First-principles data

When vanadium (V, which isn't a vacancy) on Al's site in α-Al2O3 (R-3c) (charge 0, spin 1, about C3 symmetry) is calculated with DD-PBE0 on HSE06 geometries, the sum of Al atomic spin populations is 0.02 electrons, the sum of O atomic spin populations is 0.14 electrons and the sum of V atomic spin populations is 1.84 electrons. We ran HSE06 on the C_{N}–Si_{Al} pair in AlN (charge state +1, total spin 1/2, point group approx. Cs) and found that its sum of Al atomic spin populations is 0.12 electrons, its sum of C atomic spin populations is 0.61 electrons, its sum of N atomic spin populations is 0.27 electrons and its sum of Si atomic spin populations is 0.01 electrons.